## amorphous HfO2 on amorphous InGaZnO4, O atom (bonded to 3 Ga at 1.88 to 2.00 Å; 2.9 Å from the defect's centre; 4.8 Å into the amorphous InGaZnO4 from the interface) at an O vacancy (charge 0; 6.5 Å into the amorphous InGaZnO4 from the interface) in a stack
PBEsol ΔSCF on HSE06 geometries results
remark: atoms' shifts narrowly missed their lab check; one small model of the interface
core-level O 1s binding-energy shift (relative to the mean line inside the amorphous InGaZnO4 without the defect): 0.65 eV
initial-state part of the O 1s shift (relative to the mean line inside the amorphous InGaZnO4 without the defect): 0.69 eV
final-state (screening) part of the O 1s shift (relative to the mean line inside the amorphous InGaZnO4 without the defect): -0.04 eV

## Ti–Cr pair (neutral atoms, isolated), lowest of the calculated electronic states
scalar-relativistic r2SCAN results
highest occupied orbital energy (1.8 Å apart): -3.65 eV